Task: estimate the HSE06 result for RbCaVF$_{6}$ (space group Imma, No. 74).
Answer: largest sphere-integrated V moment magnitude 1.52 μB

Task: estimate the HSE06 result for Ba3PaF10 (space group Cmcm).
Answer: largest sphere-integrated Pa moment magnitude 0.80 μB

Q: What does HSE06 give for BaLa$_{4}$Cu$_{5}$O$_{12}$ (space group P4/m, No. 83)?
A: The largest sphere-integrated Cu moment magnitude is 0.67 μB.

Task: estimate the HSE06 result for MgNi$_{2}$O$_{4}$ (space group Pnma, No. 62).
Answer: largest sphere-integrated Ni moment magnitude 1.23 μB and largest sphere-integrated O moment magnitude 0.16 μB

Task: estimate the HSE06 result for KAg$_{2}$MoBr$_{8}$ (space group P$\bar{1}$, No. 2).
Answer: largest sphere-integrated Mo moment magnitude 1.57 μB and largest sphere-integrated Br moment magnitude 0.28 μB

Q: What does HSE06 give for CuNi$_{3}$Pd$_{2}$Te$_{8}$ (space group R3m, No. 160)?
A: The largest sphere-integrated Ni moment magnitude is 0.90 μB.

Task: estimate the HSE06 result for Na$_{3}$RuO$_{5}$ (space group P3$_{1}$21, No. 152).
Answer: largest sphere-integrated Ru moment magnitude 0.46 μB

Task: estimate the HSE06 result for Li$_{4}$MnNb$_{2}$WO$_{12}$ (space group P1, No. 1).
Answer: largest sphere-integrated Mn moment magnitude 2.62 μB

Q: What does HSE06 give for K$_{2}$NaCrCl$_{6}$ (space group Fm$\bar{3}$m, No. 225)?
A: The largest sphere-integrated Cr moment magnitude is 2.74 μB.

Q: What does HSE06 give for Cu$_{2}$Cr$_{2}$O$_{7}$ (space group C2/c, No. 15)?
A: The largest sphere-integrated Cr moment magnitude is 0.74 μB, the largest sphere-integrated Cu moment magnitude is 0.73 μB and the largest sphere-integrated O moment magnitude is 0.10 μB.

Q: What does HSE06 give for TaMo2O6 (space group P42nm)?
A: The largest sphere-integrated Mo moment magnitude is 1.64 μB.

Q: What does HSE06 give for K$_{4}$NiPd$_{3}$O$_{8}$ (space group C2/m, No. 12)?
A: The largest sphere-integrated Ni moment magnitude is 1.71 μB.

Task: estimate the HSE06 result for TiNb$_{2}$O$_{6}$ (space group C2, No. 5).
Answer: largest sphere-integrated Ti moment magnitude 0.66 μB and largest sphere-integrated Nb moment magnitude 0.29 μB

Q: What does HSE06 give for AgNiInF$_{6}$ (space group P$\bar{3}$1c, No. 163)?
A: The largest sphere-integrated Ni moment magnitude is 1.76 μB.

Task: estimate the HSE06 result for Ba$_{3}$CeNi$_{2}$O$_{8}$ (space group P$\bar{3}$m1, No. 164).
Answer: largest sphere-integrated Ni moment magnitude 1.91 μB and largest sphere-integrated O moment magnitude 0.35 μB

Q: What does HSE06 give for C$_{10}$H$_{14}$CuN$_{4}$O$_{12}$ (space group P$\bar{1}$, No. 2)?
A: The largest sphere-integrated Cu moment magnitude is 0.76 μB.